DFT results

cubic perovskite SrSiO3, cadmium-for-silicon substitution (Cd_Si), 1 out of 8 / DFT (PBEsol) (remark: doubtful: the moment doesn't fit the electron count, so bands are partly filled on this k-mesh) / total spin magnetic moment of the cell 1.482 μ_B / largest single-site spin moment (m_max) 0.224 μ_B
FeNiGa2 (P4/mmm), Zn substituting for Fe, 1 in 8 / DFT (PBEsol) (remark: doubtful) / density of states within about 0.4 eV of the Fermi energy 0.396 states/eV per atom / spin polarization ratio near the Fermi energy -0.04 % / total spin magnetic moment of the cell 2.478 μ_B / largest single-site spin moment (m_max) 1.635 μ_B
Hf1 S2 Te2 Zr1, 2D sheet / DFT (r2SCAN) / unit-cell parameter a 3.821 angstrom / b-axis lattice constant 6.599 angstrom / nearest-neighbor distance averaged over all atoms 2.658 angstrom / vertical distance between the top and bottom atoms 3.744 angstrom / average distance from Zr to its 4 nearest neighbors 2.586 angstrom
orthorhombic Pb2 Se1 Te1 (Imma) / DFT (r2SCAN) / unit-cell parameter a 9.003 angstrom / b-axis lattice constant 12.73 angstrom / unit cell dimension c 8.997 angstrom
HfTeHI (R3m), sheet, 2 layers / DFT (LDA) / energy of cleavage 0.3 J m-2
trigonal C1 N5 Nb4 V2 (P3m1), neutral carbon vacancy (Vac_C), 48-atom supercell / PBEsol+DMFT / largest local d moment surviving at long times in the paramagnet 0.178 μ_B / largest equal-time local magnetic moment of any d shell 1.720 μ_B
monoclinic As1 Cd1 P1 Si1 (Cc), (010) face, 12.2 Å thick film / DFT (r2SCAN) / VBM depth below vacuum 5.5 eV
cubic Al1 Cu1 Ge1 (F-43m), (110) face, 10.1 Å thick film / DFT (r2SCAN) / surface energy per unit area 1.1 J m-2
tetragonal Mo1 N4 Ti4 (I4/m), (001) face, 8.4 Å thick film / hybrid DFT (HSE06) / work function 3.0 eV
monoclinic Au6 Hg1 In1 Mg4 (P2/m) / PET-MAD-S 1.6 (machine-learned potential) / E_form -0.4 eV/atom
orthorhombic Al1 As2 In3 Sb2 (Pmm2), phosphorus-for-antimony substitution (P_Sb) (next to 4 In), 1 out of 8 / PBEsol+D3(BJ) (remark: doubtful: the k-points may have missed a band edge, or a crossing of bands) / theoretical E_LUMO − E_HOMO 0.048 eV
ZrTiAs2Te2 (Imm2), neutral As-on-Ti antisite, 30-atom cell, from the pure elements / PET-OMat-S (machine-learned potential) / energy of formation 3.2 eV
monoclinic Fe1 O6 Ru1 Sr2 (C2/m), neutral strontium vacancy (V_Sr), 40-atom supercell / DFT (r2SCAN) / total spin magnetic moment of the cell 29.95 μ_B / largest single-site spin moment (m_max) 3.907 μ_B
Mg2Pd (I4/mcm), (100) surface, 12.6 Å film / DFT (LDA) / work function 3.6 eV
triclinic Cl4 N1 V1 (P-1), neutral interstitial nitrogen (N_i), 36-atom supercell / rVV10 (remark: doubtful) / theoretical widest band gap in the vicinity of the Fermi level 0.521 eV
orthorhombic C3 Nb3 Ta1 (Cmcm) / PBEsol+DMFT / largest local d moment surviving at long times in the paramagnet 0.095 μ_B / largest equal-time local magnetic moment of any d shell 1.673 μ_B / m*/m_band 1.042
rhombohedral As1 Ga2 P1 (R-3m), (11-20) face, 9.8 Å thick film / MS-B86bl (remark: doubtful: it includes the strain energy of another functional's geometry) / surface energy per unit area 0.7 J m-2
triclinic Fe5 Ga1 Ir2 Ni4 (P1) / PET-OMat-S (machine-learned potential) / E_form -0.1 eV/atom
Li2 O1, (311)-oriented film, about 14 Å thick, with sodium in place of the outermost lithium / HSEsol / VBM depth below vacuum 3.5 eV
In3AsSSe2 (Pmn21), (100) surface, 8.2 Å film / r2SCAN+D3(BJ)-ATM (remark: doubtful: it includes the strain energy of another functional's geometry) / surface energy per unit area 0.5 J m-2
monoclinic Co6 Ni1 Pt2 (C2/m) / EAM (force field) / incompressibility 188 GPa
tetragonal Ba2 Ge2 O1 Y2 (I4/mmm), (100) face, 4.6 Å thick film / DFT (r2SCAN) / surface energy per unit area 0.8 J m-2
Ba2Pb2TaNb3O12 (I4mm) / MACE-MPA-0 (machine-learned potential) / polycrystalline shear wave velocity 2.718 km s⁻¹ / Debye temperature from elastic constants 376.0 K
Ti5In11 (P4mm), Sn substituting for In (site 1 of 7), 1 in 22 / r2SCAN+SOC (remark: doubtful: it includes the strain energy of another functional's geometry) / substitutional energy 0.3 eV
tetragonal Ba1 Cu1 Sn1 (P4/nmm), (100) face, 7.0 Å thick film / DFT (r2SCAN) / nearest-neighbor distance averaged over all atoms 2.866 angstrom / film thickness (nucleus to nucleus) 5.128 angstrom / shortest interatomic distance d_min 2.649 angstrom
orthorhombic As1 Cu1 Ga2 Se2 (Cmc21), (010) face, 10.3 Å thick film / hybrid DFT (HSE06) / theoretical energy gap 1.6 eV
rhombohedral Mo4 V1 (R-3m), (0001) face, 8.9 Å thick film / r2SCAN+SOC / density of states within about 0.2 eV of the Fermi energy 0.910 states/eV per atom
orthorhombic Ga1 La1 Pd4 (Cmmm) / TM / density of states within about 0.4 eV of the Fermi energy 0.364 states/eV per atom
hexagonal Fe1 Pt3 (P63/mmc), (10-10) face, 9.5 Å thick film / DFT (r2SCAN) / theoretical energy gap 0.0 eV
MgTi4InC2 (P-6m2), Au substituting for Mg, 1 in 4 / BEEF-vdW / density of states within about 0.4 eV of the Fermi energy 0.625 states/eV per atom
BaScAuSe3 (P21/m), neutral Au-on-Sc antisite, 24-atom cell, from the pure elements / DFT (r2SCAN) / energy of formation 6.1 eV
monoclinic Ge2 N4 Zr1 (Cc) / hybrid DFT (HSE06) / theoretical widest band gap in the vicinity of the Fermi level 2.703 eV / theoretical E_LUMO − E_HOMO 2.703 eV